Task: estimate the harmonic transition-state theory on r2SCAN+rVV10//rev-vdW-DF2 result for the reaction CCHCHCHCHC* → CCHCHCCHC* + H* on Ru(0001) (remark: the same calculation in rev-vdW-DF2 missed its lab check on barriers).
Answer: log10 of the forward rate constant in s⁻¹ at 200 °C 9.5, log10 of the forward rate constant in s⁻¹ at 300 °C 10.2, log10 of the forward rate constant in s⁻¹ at 400 °C 10.7 and log10 of the backward rate constant in site⁻¹ s⁻¹ at 300 °C and unit coverages 6.0

Q: What does harmonic transition-state theory on RPBE//rev-vdW-DF2 give for the TiSi(210) surface reaction SiHI2* → SiHI* + I* (Si-terminated slab, cell edges b < c < a) (remark: a bond is so stretched that an adsorbate may be little more than its pieces; the path may not begin at the reactant's pose)?
A: The log10 of the forward rate constant in s⁻¹ at 200 °C is 11.8, the log10 of the forward rate constant in s⁻¹ at 300 °C is 12.0 and the log10 of the forward rate constant in s⁻¹ at 400 °C is 12.1.

Q: What does harmonic transition-state theory on r2SCAN+rVV10//rev-vdW-DF2 give for the reaction NH3* + F* → NH2* + HF* on Rh(111) (remark: the same calculation in rev-vdW-DF2 missed its lab check on barriers; a lower minimum lies just before the saddle; the slab's lower magnetic state isn't used)?
A: The log10 of the forward reaction rate per site in s⁻¹ at unit coverages and 200 °C is 4.9, the log10 of the forward reaction rate per site in s⁻¹ at unit coverages and 300 °C is 6.2 and the log10 of the forward reaction rate per site in s⁻¹ at unit coverages and 400 °C is 7.1.

Task: estimate the harmonic transition-state theory on rev-vdW-DF2 result for the reaction CCHCC* → CHC* + C2* on Al/Ir-terminated IrAl(110) (remark: this method missed its lab check on barriers).
Answer: log10 of the forward rate constant in s⁻¹ at 200 °C 0.9, log10 of the forward rate constant in s⁻¹ at 300 °C 3.0, log10 of the forward rate constant in s⁻¹ at 400 °C 4.4 and log10 of the backward rate constant in site⁻¹ s⁻¹ at 300 °C and unit coverages 1.8

Task: estimate the harmonic transition-state theory on r2SCAN+rVV10//rev-vdW-DF2 result for the reaction Ti(N(CH3)2)2Cl2* → Ti(N(CH3)2)Cl2* + N(CH3)2* on N/Ti-terminated TiN(100) (remark: the same calculation in rev-vdW-DF2 missed its lab check on barriers).
Answer: log10 of the forward rate constant in s⁻¹ at 200 °C -4.6, log10 of the forward rate constant in s⁻¹ at 300 °C -1.4, log10 of the forward rate constant in s⁻¹ at 400 °C 0.9, log10 of the backward rate constant in site⁻¹ s⁻¹ at 300 °C and unit coverages 6.2 and log10 of the fraction of gas-phase collisions with the surface that lead to reaction at 300 °C 0.0

Q: What does harmonic transition-state theory on RPBE//rev-vdW-DF2 give for the reaction Mo((CH3)3CN)2(CH3)Cl* → Mo((CH3)3CN)2Cl* + CH3* on Mo(110) (remark: a ligand is bound by another atom than usual; further bonds break past the saddle)?
A: The log10 of the forward rate constant in s⁻¹ at 200 °C is 11.1, the log10 of the forward rate constant in s⁻¹ at 300 °C is 11.4 and the log10 of the forward rate constant in s⁻¹ at 400 °C is 11.7.

Q: What does harmonic transition-state theory on r2SCAN+rVV10//rev-vdW-DF2 give for the decomposition of adsorbed cyclic CH(SiI)CHCHCHCH to adsorbed cyclopentadienyl and adsorbed SiI on the silicon-terminated (011) surface of PtSi (axes ordered b < a < c) (remark: the same calculation in rev-vdW-DF2 missed its lab check on barriers)?
A: The log10 of the forward rate constant in s⁻¹ at 200 °C is 5.1, the log10 of the forward rate constant in s⁻¹ at 300 °C is 6.6, the log10 of the forward rate constant in s⁻¹ at 400 °C is 7.7 and the log10 of the backward rate constant in site⁻¹ s⁻¹ at 300 °C and unit coverages is 9.4.

Q: What does harmonic transition-state theory on rev-vdW-DF2 give for IrH* → Ir* + H* on the Si-terminated IrSi(011) surface (b < a < c setting) (remark: this method missed its lab check on barriers)?
A: The log10 of the forward rate constant in s⁻¹ at 200 °C is 5.2, the log10 of the forward rate constant in s⁻¹ at 300 °C is 6.6, the log10 of the forward rate constant in s⁻¹ at 400 °C is 7.5 and the log10 of the backward rate constant in site⁻¹ s⁻¹ at 300 °C and unit coverages is 8.7.

Q: What does harmonic transition-state theory on optB88-vdW//rev-vdW-DF2 give for the reaction SiI3CH3* → CH3* + SiI3* on Si-terminated tetragonal MoSi2(112) (remark: the same calculation in rev-vdW-DF2 missed its lab check on barriers; the surface itself rearranges; only an estimate, as no saddle converged; further bonds break past the saddle)?
A: The log10 of the forward rate constant in s⁻¹ at 200 °C is 9.7, the log10 of the forward rate constant in s⁻¹ at 300 °C is 10.3, the log10 of the forward rate constant in s⁻¹ at 400 °C is 10.7, the log10 of the backward rate constant in site⁻¹ s⁻¹ at 300 °C and unit coverages is -0.8 and the log10 of the fraction of gas-phase collisions with the surface that lead to reaction at 300 °C is -0.2.

Q: What does harmonic transition-state theory on RPBE//rev-vdW-DF2 give for the reaction iPr-amd* + O* → CH3CH(CH2)NC(CH3)NCH(CH3)CH3* + OH* on Co(0001) (iPr-amd: N,N'-diisopropylacetamidinate)?
A: The log10 of the forward reaction rate per site in s⁻¹ at unit coverages and 200 °C is -6.7, the log10 of the forward reaction rate per site in s⁻¹ at unit coverages and 300 °C is -3.4, the log10 of the forward reaction rate per site in s⁻¹ at unit coverages and 400 °C is -1.1 and the log10 of the backward rate constant in site⁻¹ s⁻¹ at 300 °C and unit coverages is 2.0.

Task: estimate the harmonic transition-state theory on r2SCAN+rVV10//rev-vdW-DF2 result for the loss of one H atom from adsorbed (CH3)2NNH2 to the Ir(111) surface, leaving CH3N(CH2)NH2* and H* (remark: the same calculation in rev-vdW-DF2 missed its lab check on barriers).
Answer: log10 of the forward rate constant in s⁻¹ at 200 °C 6.7, log10 of the forward rate constant in s⁻¹ at 300 °C 7.9, log10 of the forward rate constant in s⁻¹ at 400 °C 8.7, log10 of the backward rate constant in site⁻¹ s⁻¹ at 300 °C and unit coverages 2.8 and log10 of the fraction of gas-phase collisions with the surface that lead to reaction at 300 °C 0.0

Q: What does harmonic transition-state theory on optB88-vdW//rev-vdW-DF2 give for the MoBr4 + SiH3 → MoBr3 + SiH3Br reaction with all species adsorbed on Si-terminated Mo3Si(110) (remark: the same calculation in rev-vdW-DF2 missed its lab check on barriers; only an estimate, as no saddle converged)?
A: The log10 of the forward reaction rate per site in s⁻¹ at unit coverages and 200 °C is 3.6, the log10 of the forward reaction rate per site in s⁻¹ at unit coverages and 300 °C is 5.3, the log10 of the forward reaction rate per site in s⁻¹ at unit coverages and 400 °C is 6.5 and the log10 of the backward rate constant in site⁻¹ s⁻¹ at 300 °C and unit coverages is 0.8.